{"formula": "amorphous InGaZnO4 with a low mass density of 4.75 g cm⁻³", "case": "O atom (bonded to 2 In and 1 Ga; 2.78 Å from the defect) at an O vacancy holding one H (charge -1; as H on metal; the missing O was bonded to 2 Ga and 1 Zn; nearest metals Zn at 1.7 Å, Ga at 1.7 Å, Ga at 2.9 Å, Ga at 3.5 Å and In at 3.8 Å)", "xc": "r2SCAN", "remark": "not checked against measurements; a learned potential made the glass; metals trap two of the electrons, and in HSE06 such forms are almost never as stable as charge +1; without the cell's charged background, about 0.2 eV higher per unit of positive charge; with the core hole its sign may differ", "initial-state O 1s binding-energy shift (relative to its element's mean in the defect-free film) [eV]": 0.01, "initial-state O 1s binding-energy shift (relative to the same atom without the defect) [eV]": -0.13}
{"formula": "In-Ga-Zn oxide (amorphous, 1:1:4 metal atomic ratio)", "case": "O atom (bonded to 1 In and 3 Zn; 2.98 Å from the defect) at an O vacancy (charge +2; the missing O was bonded to 4 Zn; nearest metals Zn at 2.0 Å, Zn at 2.1 Å, Zn at 2.2 Å, Zn at 2.8 Å and Zn at 3.3 Å)", "xc": "r2SCAN", "remark": "not checked against measurements; a learned potential made the glass; without the cell's charged background, about 0.2 eV higher per unit of positive charge; with the core hole its sign may differ", "initial-state O 1s binding-energy shift (relative to its element's mean in the defect-free film) [eV]": 0.36, "initial-state O 1s binding-energy shift (relative to the same atom without the defect) [eV]": -0.20}
{"formula": "In-Ga-Zn oxide (amorphous, 4:2:3 metal atomic ratio)", "case": "O atom (bonded to 3 In and 1 Zn; 3.81 Å from the defect) at an O vacancy (charge 0; the missing O was bonded to 1 In, 1 Ga and 1 Zn; nearest metals Ga at 1.6 Å, Zn at 1.7 Å, In at 2.3 Å, In at 3.0 Å and Zn at 3.1 Å)", "xc": "r2SCAN", "remark": "not checked against measurements; a learned potential made the glass; with the core hole its sign may differ", "initial-state O 1s binding-energy shift (relative to its element's mean in the defect-free film) [eV]": -0.24, "initial-state O 1s binding-energy shift (relative to the same atom without the defect) [eV]": 0.09}
{"formula": "amorphous In-Ga oxide (In:Ga = 1:1)", "case": "O atom (bonded to 1 In and 2 Ga; 3.22 Å from the defect) at an O vacancy holding one H (charge -1; as H on metal; the missing O was bonded to 2 In and 1 Ga; nearest metals In at 1.8 Å, In at 2.1 Å, Ga at 2.1 Å, In at 3.7 Å and Ga at 3.7 Å)", "xc": "r2SCAN", "remark": "not checked against measurements; a learned potential made the glass; metals trap two of the electrons, and in HSE06 such forms are almost never as stable as charge +1; without the cell's charged background, about 0.2 eV higher per unit of positive charge; with the core hole its sign may differ", "initial-state O 1s binding-energy shift (relative to its element's mean in the defect-free film) [eV]": 0.22, "initial-state O 1s binding-energy shift (relative to the same atom without the defect) [eV]": 0.21}
{"formula": "In-Ga-Zn oxide (amorphous, 1:3:2 metal atomic ratio)", "case": "O atom (bonded to 2 Ga and 1 Zn; 2.64 Å from the defect) at an O vacancy holding one H (charge -1; as H on metal; the missing O was bonded to 3 Ga; nearest metals Ga at 1.4 Å, In at 2.1 Å, Zn at 2.4 Å, Ga at 3.3 Å and Ga at 3.4 Å)", "xc": "r2SCAN", "remark": "not checked against measurements; a learned potential made the glass; metals trap two of the electrons, and in HSE06 such forms are almost never as stable as charge +1; without the cell's charged background, about 0.2 eV higher per unit of positive charge; with the core hole its sign may differ", "initial-state O 1s binding-energy shift (relative to its element's mean in the defect-free film) [eV]": -0.25, "initial-state O 1s binding-energy shift (relative to the same atom without the defect) [eV]": -0.44}
{"formula": "amorphous ternary oxide containing indium and zinc in a mole ratio of 1 to 1", "case": "O atom (bonded to 2 In and 1 Zn; 3.99 Å from the defect) at an O vacancy (charge +2; the missing O was bonded to 2 In and 1 Zn; nearest metals In at 2.0 Å, In at 2.1 Å, Zn at 2.8 Å, Zn at 3.3 Å and Zn at 3.5 Å)", "xc": "r2SCAN", "remark": "not checked against measurements; a learned potential made the glass; without the cell's charged background, about 0.2 eV higher per unit of positive charge; with the core hole its sign may differ", "initial-state O 1s binding-energy shift (relative to its element's mean in the defect-free film) [eV]": -0.08, "initial-state O 1s binding-energy shift (relative to the same atom without the defect) [eV]": 0.26}
{"formula": "amorphous In-Ga-Zn oxide (In:Ga:Zn = 5:1:3)", "case": "O atom (bonded to 3 In and 1 Zn; 3.83 Å from the defect) at interstitial H (charge +1; as a hydroxyl; nearest metals Zn at 2.3 Å, Zn at 2.6 Å, In at 2.6 Å, In at 2.6 Å and Ga at 2.8 Å)", "xc": "r2SCAN", "remark": "not checked against measurements; a learned potential made the glass; without the cell's charged background, about 0.2 eV higher per unit of positive charge; with the core hole its sign may differ", "initial-state O 1s binding-energy shift (relative to its element's mean in the defect-free film) [eV]": 0.21, "initial-state O 1s binding-energy shift (relative to the same atom without the defect) [eV]": 0.17}
{"formula": "amorphous ternary oxide containing indium and gallium in a mole ratio of 2 to 1", "case": "O atom (bonded to 3 In and 1 Ga; 3.29 Å from the defect) at interstitial H (charge -1; as a hydroxyl; nearest metals Ga at 2.3 Å, In at 2.6 Å, Ga at 2.7 Å, In at 3.0 Å and Ga at 3.5 Å)", "xc": "r2SCAN", "remark": "not checked against measurements; a learned potential made the glass; it may ionize in a larger cell; metals trap two of the electrons, and in HSE06 such forms are almost never as stable as charge +1; includes a lasting rearrangement of the glass; without the cell's charged background, about 0.2 eV higher per unit of positive charge; with the core hole its sign may differ", "initial-state O 1s binding-energy shift (relative to its element's mean in the defect-free film) [eV]": 0.33, "initial-state O 1s binding-energy shift (relative to the same atom without the defect) [eV]": -0.01}